According to LDA, an atomically thin sheet of ordered MoS1.5Te0.25Se0.25 has an effective mass of electrons of 0.49 m_0.
At the r2SCAN+D4 level, ordered InSe0.75S0.25 in #6 shows an effective mass of electrons of 0.14 m_0.
According to mBJ, ordered SnSe1.25S0.75 in #8 has an effective mass of electrons of 0.41 m_0.
According to rVV10, MnZnCl4 in #12 (remark: doubtful) has an effective mass of electrons of 1.33 m_0.
At the r2SCAN level, wurtzite-derived Zn3MoN4 (remark: doubtful) shows an effective mass of electrons of 1.54 m_0.
According to LDA, an atomically thin sheet of Sb2Se3 in #62 (1 layer) has an effective mass of electrons of 0.12 m_0.
At the PBE level, Ge2COS in Cc shows an effective mass of electrons of 0.37 m_0.
At the PBE+D3(BJ) level, an atomically thin sheet of ordered InSe0.5S0.5 in #160 (1 layer) shows an effective mass of electrons of 0.22 m_0.
According to vdW-DF, ordered Na0.75Li0.25S in #187 has an effective mass of electrons of 0.49 m_0.
According to GLLB-SC, a sheet of As2Se3 in C2/m (2 layers) has an effective mass of electrons of 0.13 m_0.
At the SCAN level, ordered Mg0.25Zn0.5Cd0.25O in #6 shows an effective mass of electrons of 0.22 m_0.
According to rev-vdW-DF2, WSSe in #164 has an effective mass of electrons of 0.53 m_0.
At the WC level, Al4In2PAs5 in Pm shows an effective mass of electrons of 0.09 m_0.
At the PBEsol+D3(BJ) level, InGaSSe in Cm shows an effective mass of electrons of 0.12 m_0.
At the PW91 level, ordered LuSi2Ta0.5Nb0.5O8 in #115 shows an effective mass of electrons of 1.94 m_0.
At the PBE level, ScNbCo2Sb2 in #160 shows an effective mass of electrons of 1.76 m_0.